First-principles data

1. zinc-blende gallium arsenide, antisite gallium on the arsenic sublattice, charge -1, spin 1/2, about C3v symmetry, nucleus: As with 4 Ga at 2.45 to 2.46 Å, 4.1 Å from the atom with the most spin, mean of 3 alike: PBEsol on HSE06 geometries (remark: the isotropic part lacks core polarization; in a test radical the isotropic part was over 25% off the all-electron value) A$_{iso}$(⁷⁵As) 30.7 MHz, ⁷⁵As anisotropic hyperfine constant b (A∥ = a + 2b) 15.1 MHz